Computed values

With ωB97M-V//PBE0-D3(BJ), we obtain for the gas-phase reaction AlCp3 → AlCp2 + Cp (remark: not checked against measurements) a BDE at 298 K of 272.4 kJ/mol, a Gibbs energy change on reaction at 298 K and 1 bar of 216 kJ/mol, a Gibbs energy change on reaction at 500 K and 1 bar of 177 kJ/mol and a Gibbs energy change on reaction at 700 K and 1 bar of 139 kJ/mol.